DFT results

At the r2SCAN+U level, the barium cobalt oxide Ba₂CoO₃ in No. 2 shows a site magnetic moment (max.) of 2.40 μ_B, a μ_0M_s of 0.00 T and an energy of the lowest non-ferromagnetic order relative to the ferromagnetic state of -15 meV per magnetic atom.